DFT results

r2SCAN run on RhIr3Ge2Si2 in Pm, #6 finished: density = 12.39 g/cm³, energy above competing phases = 20 meV/atom, cohesive energy = 6.07 eV/atom, states at Fermi level = 0.45 per eV per atom
r2SCAN run on K2NiF4-type Ca2GeO4 in I4/mmm finished: density = 4.42 g/cm³, energy above competing phases = 99 meV/atom, cohesive energy = 5.48 eV/atom; vs lab value: density 4.42 g/cm³ (K2NiF4 type, 298 K, X-ray density, X-ray powder diffraction)